Simulation summary

Formula  System  Theory  Remark  Result
ZrN(100) slab, initially bare, with H surface coverage of 14.3 atoms per square nanometre  surface area of 0.84 nm² per cell  r2SCAN+rVV10  a rebuilt layer, which a real surface needn't reach  initial mean Bader charge on lifted surface N with 3 bonds to added H -1.93 e; mean Bader charge after the modification, lifted surface N bonded to 3 H of the added atoms -1.19 e
HBr-treated TiO2 anatase (001) (bare before treatment, 7.0 HBr/nm² adsorbed)  surface area of 1.28 nm² per cell  r2SCAN+rVV10  a rebuilt layer, which a real surface needn't reach; the starting surface has a lower form  initial mean Bader charge on lifted surface O with 2 bonds to added H -1.10 e; mean Bader charge after the modification, lifted surface O bonded to 2 H of the added atoms -1.24 e; ⟨d(O–Ti)⟩ before modification (unbroken back bonds, lifted surface O bound to 2 added H) 2.194 Å; average length of the intact O–Ti back bonds after surface modification (lifted surface O bonded to 2 added H) 2.081 Å
initially unpassivated molybdenum (211) surface with sulfur adsorbed to an areal density of 4.1 atoms/nm²  surface area of 0.97 nm² per cell  r2SCAN+rVV10  r2SCAN+rVV10's magnetism here may be an artefact  mean Bader charge before modification of surface Mo bonded to 1 S of the added atoms 0.05 e; average Bader charge on surface Mo atoms with 1 added S, after surface modification 0.21 e; d_bb(Mo–Mo), mean over intact back bonds, before modification, surface Mo bonded to 1 added S 2.704 Å; average backbond length to Mo after the modification for surface Mo bound to 1 of the added S (intact backbonds only) 2.712 Å
initially bare monoclinic WO3(001), after adsorbing 1.8 HCl per nm²  1.08 nm² cell  r2SCAN+rVV10  -  mean Bader charge before modification of surface O bonded to 2 H of the added atoms -0.79 e; average Bader charge on surface O atoms with 2 added H, after surface modification -1.22 e
Si0.5Ge0.5(100)-(2×1) with one H per dimer atom, at an adsorbed HCl amount of 4.9 nm⁻²  surface area of 1.23 nm² per cell  r2SCAN+rVV10  a rebuilt layer, which a real surface needn't reach; one random arrangement of the alloy  mean Bader charge before modification of surface Ge bonded to 1 H of the added atoms 0.10 e; average Bader charge on surface Ge atoms with 1 added H, after surface modification 0.70 e
(111) surface of CoSi2, terminated by a Si-Co-Si trilayer and initially bare, after adsorbing 16.4 O per square nanometre  surface area of 1.10 nm² per cell  r2SCAN+rVV10  a rebuilt layer, which a real surface needn't reach; the slab may be too thin  mean Bader charge before modification of surface Si bonded to 1 O of the added atoms 0.57 e; average Bader charge on surface Si atoms with 1 added O, after surface modification 1.26 e; mean interatomic distance, prior to modification, along the Si–Co back bonds that stay intact, for surface Si binding 1 added O 2.302 Å; avg. Si-Co back bond length, modified surface, intact bonds, surface Si with 1 added O 2.311 Å
AlN(0001) with 75% of the surface Al atoms terminated by OH and 25% by H2O, after adsorption of 4.0 HF/nm²  surface area of 1.00 nm² per cell  r2SCAN+rVV10  a rebuilt layer, which a real surface needn't reach; the polar slab has an unscreened field; the starting surface has a lower form  initial mean Bader charge on lifted surface O with 1 bonds to added H -1.43 e; mean Bader charge after the modification, lifted surface O bonded to 1 H of the added atoms -1.21 e
initially bare Cu2O(111), after adsorbing 9.7 HBr per nm²  1.24 nm² cell  r2SCAN+rVV10  a rebuilt layer, which a real surface needn't reach  initial mean Bader charge on lifted surface Cu with 3 bonds to added Br 0.64 e; mean Bader charge after the modification, lifted surface Cu bonded to 3 Br of the added atoms 0.47 e
GaN(10-10) carrying 2.0 × 10¹⁴ HF cm⁻² on a termination of one NH2 per top Ga and one H per top N  surface area of 0.99 nm² per cell  r2SCAN+rVV10  -  mean Bader charge before modification of surface Ga bonded to 1 F of the added atoms 1.69 e; average Bader charge on surface Ga atoms with 1 added F, after surface modification 1.78 e; mean interatomic distance, prior to modification, along the Ga–N back bonds that stay intact, for surface Ga binding 1 added F 1.954 Å; avg. Ga-N back bond length, modified surface, intact bonds, surface Ga with 1 added F 1.926 Å
initially bare α-MoO3(010) slab carrying 5.4 adsorbed HCl per nm²  surface area of 1.29 nm² per cell  r2SCAN+rVV10  a rebuilt layer, which a real surface needn't reach; the slab may be too thin  mean Bader charge before modification of surface Mo bonded to 1 Cl of the added atoms 2.80 e; average Bader charge on surface Mo atoms with 1 added Cl, after surface modification 2.72 e; mean interatomic distance, prior to modification, along the Mo–O back bonds that stay intact, for surface Mo binding 1 added Cl 1.953 Å; avg. Mo-O back bond length, modified surface, intact bonds, surface Mo with 1 added Cl 1.922 Å
HCl-dosed β-Si3N4(0001) with 6.0 nm⁻² OH and 6.0 nm⁻² NH, at HCl coverage 2.7 nm⁻²  surface area of 1.50 nm² per cell  r2SCAN+rVV10  a rebuilt layer, which a real surface needn't reach; the starting surface has a lower form  mean Bader charge before modification of surface Si bonded to 1 Cl of the added atoms 3.22 e; average Bader charge on surface Si atoms with 1 added Cl, after surface modification 3.18 e; mean interatomic distance, prior to modification, along the Si–N back bonds that stay intact, for surface Si binding 1 added Cl 1.735 Å; avg. Si-N back bond length, modified surface, intact bonds, surface Si with 1 added Cl 1.720 Å
TiO2-terminated tetragonal SrTiO3(001), initially clean, with 7.4 HCl nm⁻² adsorbed  surface area of 1.21 nm² per cell  r2SCAN+rVV10  a rebuilt layer, which a real surface needn't reach  initial mean Bader charge on lifted surface Sr with 4 bonds to added Cl 1.62 e; mean Bader charge after the modification, lifted surface Sr bonded to 4 Cl of the added atoms 1.63 e; ⟨d(Sr–O)⟩ before modification (unbroken back bonds, lifted surface Sr bound to 4 added Cl) 2.671 Å; average length of the intact Sr–O back bonds after surface modification (lifted surface Sr bonded to 4 added Cl) 2.829 Å
initially clean m-ZrO2(001) with 5.6 HBr/nm² adsorbed (rearranged structure)  surface area of 1.07 nm² per cell  r2SCAN+rVV10  a rebuilt layer, which a real surface needn't reach  mean Bader charge before modification of surface Zr bonded to 1 Br of the added atoms 2.61 e; average Bader charge on surface Zr atoms with 1 added Br, after surface modification 2.63 e; mean interatomic distance, prior to modification, along the Zr–O back bonds that stay intact, for surface Zr binding 1 added Br 2.115 Å; avg. Zr-O back bond length, modified surface, intact bonds, surface Zr with 1 added Br 2.126 Å
α-cristobalite SiO2(101), reconstructed and bearing NH2, with 4.9 HF nm⁻² adsorbed  surface area of 1.63 nm² per cell  r2SCAN+rVV10  the surface is metastable, as it has a lower form  initial mean Bader charge on lifted surface N with 1 bonds to added H -1.60 e; mean Bader charge after the modification, lifted surface N bonded to 1 H of the added atoms -1.11 e
hydroxyl-covered (111) facet of bixbyite-structured Y2O3 carrying 3.1 bridged OH groups per square nanometer, after taking up 0.5 HCl per square nanometer  surface area of 1.94 nm² per cell  r2SCAN+rVV10  -  mean Bader charge before modification of surface Y bonded to 1 Cl of the added atoms 2.21 e; average Bader charge on surface Y atoms with 1 added Cl, after surface modification 2.23 e; mean interatomic distance, prior to modification, along the Y–O back bonds that stay intact, for surface Y binding 1 added Cl 2.345 Å; avg. Y-O back bond length, modified surface, intact bonds, surface Y with 1 added Cl 2.378 Å
GaAs(110) slab, initially bare, with O surface coverage of 17.7 atoms per square nanometre  surface area of 1.35 nm² per cell  r2SCAN+rVV10  a rebuilt layer, which a real surface needn't reach  initial mean Bader charge on lifted surface Ga with 4 bonds to added O 0.68 e; mean Bader charge after the modification, lifted surface Ga bonded to 4 O of the added atoms 1.98 e
initially unpassivated silver (111) surface with sulfur adsorbed to an areal density of 10.4 atoms/nm²  surface area of 0.86 nm² per cell  r2SCAN+rVV10  a rebuilt layer, which a real surface needn't reach  initial mean Bader charge on lifted surface Ag with 2 bonds to added S -0.01 e; mean Bader charge after the modification, lifted surface Ag bonded to 2 S of the added atoms 0.33 e; pre-modification mean bond distance of intact back bonds to Ag for lifted surface Ag coordinated by 2 added S 2.882 Å; mean Ag–Ag back-bond length after modification (intact bonds, lifted surface Ag bound to 2 added S) 3.052 Å
4H-SiC(0001) (top Si atoms each bonded to one H) after replacing 3.1 H/nm² with Cl  surface area of 0.98 nm² per cell  r2SCAN+rVV10  on the hexagonally stacked one of this polytype's two terraces  mean Bader charge before modification of surface Si bonded to 1 Cl of the added atoms 2.87 e; average Bader charge on surface Si atoms with 1 added Cl, after surface modification 2.93 e; mean interatomic distance, prior to modification, along the Si–C back bonds that stay intact, for surface Si binding 1 added Cl 1.879 Å; avg. Si-C back bond length, modified surface, intact bonds, surface Si with 1 added Cl 1.869 Å
F-substituted rutile SnO2(110) (initially bare, 2.3 O/nm² replaced, 2 F per O)  surface area of 1.29 nm² per cell  r2SCAN+rVV10  sensitive to the slab's thickness  mean Bader charge before modification of surface Sn bonded to 1 F of the added atoms 2.55 e; average Bader charge on surface Sn atoms with 1 added F, after surface modification 2.63 e; mean interatomic distance, prior to modification, along the Sn–O back bonds that stay intact, for surface Sn binding 1 added F 2.081 Å; avg. Sn-O back bond length, modified surface, intact bonds, surface Sn with 1 added F 2.069 Å
initially bare Ru(10-10), after adsorbing 17.4 F per nm²  0.92 nm² cell  r2SCAN+rVV10  a rebuilt layer, which a real surface needn't reach; its electronic state is in doubt; r2SCAN+rVV10's magnetism here may be an artefact  initial mean Bader charge on lifted surface Ru with 6 bonds to added F -0.04 e; mean Bader charge after the modification, lifted surface Ru bonded to 6 F of the added atoms 2.40 e
initially bare α-Al2O3(1-102) slab carrying 1.6 adsorbed HBr per nm²  surface area of 1.22 nm² per cell  r2SCAN+rVV10  -  mean Bader charge before modification of surface O bonded to 1 H of the added atoms -1.70 e; average Bader charge on surface O atoms with 1 added H, after surface modification -1.55 e; mean interatomic distance, prior to modification, along the O–Al back bonds that stay intact, for surface O binding 1 added H 1.845 Å; avg. O-Al back bond length, modified surface, intact bonds, surface O with 1 added H 1.972 Å
initially unpassivated niobium (110) surface with oxygen adsorbed to an areal density of 13.0 atoms/nm²  surface area of 0.92 nm² per cell  r2SCAN+rVV10  -  mean Bader charge before modification of surface Nb bonded to 1 O of the added atoms 0.05 e; average Bader charge on surface Nb atoms with 1 added O, after surface modification 0.23 e; d_bb(Nb–Nb), mean over intact back bonds, before modification, surface Nb bonded to 1 added O 2.844 Å; average backbond length to Nb after the modification for surface Nb bound to 1 of the added O (intact backbonds only) 2.918 Å
rearranged, fluorinated (-111) surface of monoclinic HfO2 with fluorine on it, after adsorbing 6.1 molecules of HF per square nanometer  surface area of 1.31 nm² per cell  r2SCAN+rVV10  a rebuilt layer, which a real surface needn't reach  mean Bader charge before modification of surface Hf bonded to 2 F of the added atoms 2.78 e; average Bader charge on surface Hf atoms with 2 added F, after surface modification 2.83 e; bond distance before modification, averaged over the intact back bonds to the F and O neighbors of surface Hf that goes on to bind 2 added F 2.177 Å; mean back-bond length after the modification step for surface hafnium bearing 2 added F (intact bonds to fluorine and oxygen only) 2.186 Å
amorphous Si2N2O with 1.7 NH2, 3.4 OH and 3.4 NH per nm², after adsorbing 5.1 HCl per nm²  1.18 nm² cell  r2SCAN+rVV10  a rebuilt layer, which a real surface needn't reach; one patch of a glass that a learned potential made; the starting surface has a lower form  mean Bader charge before modification of surface N bonded to 1 H of the added atoms -2.22 e; average Bader charge on surface N atoms with 1 added H, after surface modification -1.92 e; mean interatomic distance, prior to modification, along the N–Si back bonds that stay intact, for surface N binding 1 added H 1.727 Å; avg. N-Si back bond length, modified surface, intact bonds, surface N with 1 added H 1.761 Å
fluorinated MgO(111), with 13.1 bridging F per nm², after adsorbing 8.7 HF per nm²  0.92 nm² cell  r2SCAN+rVV10  a rebuilt layer, which a real surface needn't reach  initial mean Bader charge on lifted surface Mg with 1 bonds to added F 1.76 e; mean Bader charge after the modification, lifted surface Mg bonded to 1 F of the added atoms 1.78 e; mean length of the intact back bonds to F, O before the modification (lifted surface Mg bonded to 1 F of the added atoms) 2.009 Å; mean length of the intact back bonds to F, O after the modification (lifted surface Mg bonded to 1 F of the added atoms) 2.027 Å
Si(111)-(2×2) with adatoms and rest atoms and 5.9 HF nm⁻² adsorbed on the initially clean surface  surface area of 1.53 nm² per cell  r2SCAN+rVV10  a rebuilt layer, which a real surface needn't reach  mean Bader charge before modification of surface Si bonded to 1 H of the added atoms 0.03 e; average Bader charge on surface Si atoms with 1 added H, after surface modification 0.73 e; d_bb(Si–Si), mean over intact back bonds, before modification, surface Si bonded to 1 added H 2.383 Å; average backbond length to Si after the modification for surface Si bound to 1 of the added H (intact backbonds only) 2.347 Å